formula & symmetry & system & functional & result \\
\hline
Cu3MnSe2S2 & Cmm2 & - & optB88-vdW & magnetic moment 0.25 μB/atom \\
Cd$_2$Hg$_2$Se$_3$S & Pm, no. 6 & with the lattice vectors of Mg$_2$Hg$_2$Se$_3$S & Hartree-Fock & median energy of the optical transitions 12.30 eV \\
2H-copper aluminum oxide & - & uniaxial [11-20] strain of +2.4%, laterally clamped & r²SCAN & calculated band gap 2.20 eV \\
CrNi$_6$P & P4/mmm, no. 123 & - & MACE-MPA-0 (machine-learned potential) & elastic constant C44 100.2 GPa; Poisson's ratio (Hill average) 0.322; longitudinal speed of sound in a polycrystal 6.164 km/s; transverse speed of sound in a polycrystal 3.162 km/s; elastic Debye temperature 474.4 K \\